- IrNiSi₄ (C2/m, No. 12): PBE average Ir-site bond length (8 nearest neighbors) 2.465 Å